Simulation summary

formula, case, method, remark, ¹H Fermi contact hyperfine coupling [MHz], smallest-magnitude principal value of the ¹H hyperfine tensor [MHz], A_mid(¹H) (hyperfine principal value of intermediate magnitude) [MHz], ¹H HFCC (largest-magnitude principal component) [MHz]
low-density a-InGaZnO4 model with ρ = 4.75 g·cm⁻³, "H atom (neighbours In at 1.79 Å (which has 4 O), In at 2.16 Å (5 O); nearest O at 2.80 and 2.82 Å) at an O vacancy holding one H (charge 0; as H on metal; the missing O was bonded to 2 In, 1 Ga and 1 Zn; nearest metals In at 1.9 Å, In at 2.5 Å, Zn at 2.6 Å, Ga at 2.9 Å and Zn at 3.4 Å)", LAK on r²SCAN geometries, not checked against measurements; a learned potential made the glass; it may ionize in a larger cell; this form is never the stable one in HSE06, 12.8, 12.1, 12.3, 14.0
amorphous Ga-Zn oxide (Ga:Zn = 1:2), "H atom (neighbours Ga at 1.62 Å (which has 3 O), Zn at 1.82 Å (3 O); nearest O at 2.81 and 2.84 Å) at an O vacancy holding one H (charge 0; as H on metal; the missing O was bonded to 1 Ga and 3 Zn; nearest metals Ga at 1.7 Å, Zn at 2.0 Å, Zn at 2.8 Å, Zn at 3.1 Å and Ga at 3.5 Å)", HSE06 on r²SCAN geometries, not checked against measurements; a learned potential made the glass; the structure isn't a minimum in HSE06; it may ionize in a larger cell; this form is never the stable one in HSE06, 3.6, 2.4, 2.5, 5.8
amorphous ternary oxide containing gallium and zinc in a mole ratio of 5 to 1, "H atom (neighbours Ga at 1.57 Å (which has 3 O); nearest O at 2.26 and 2.42 Å) at an O vacancy with one H 2.5 Å away (charge 0; as H on metal; the missing O was bonded to 2 Ga and 1 Zn; the metals nearest to the vacant site are Ga at 1.7 Å, Ga at 1.8 Å, Zn at 2.4 Å, Ga at 2.9 Å and Ga at 3.1 Å)", r²SCAN, not checked against measurements; a learned potential made the glass; this form is never the stable one in HSE06, 4.3, 2.4, 2.9, 7.5